Computed values

compound, symmetry, theory, energy of mixing from MnRu2Sb and MnRu2As in the Fm-3m structure [meV/atom]
cubic Mn₄Ru₈Sb₃As, Pm-3m, PBEsol, 4.610